{"compound": "CaTiO3 in the perovskite structure with 4 Sr and 4 Hf substituting for Ca and Ti, respectively, per 8 f.u.", "system": "space group P1, single quasi-random configuration, relaxed stress-free cell", "method": "r2SCAN+rVV10", "remark": "not checked against measurements", "effective coordination number (ECN) of strontium": 9.4, "Δr_max(Sr) from the ideal site [Å]": 0.22, "average bond length d_av of Ti [Å]": 1.946, "length of the shortest bond to any titanium atom [Å]": 1.814, "effective coordination number (ECN) of titanium": 5.4, "Δr_max(Ti) from the ideal site [Å]": 0.20}
{"compound": "monoclinic HfO2 (P21/c) alloyed with Sr and W at 3.12% and 3.12% of the metal sites, respectively", "system": "zero stress, one Hf30SrWO64 special quasirandom structure (SQS)", "method": "r2SCAN+rVV10", "effective CN of Sr": 6.8, "average first-shell bond length of Sr [Å]": 2.363, "effective CN of Hf": 6.7, "average first-shell bond length of Hf [Å]": 2.126, "effective CN of W": 6.3, "average first-shell bond length of W [Å]": 1.974}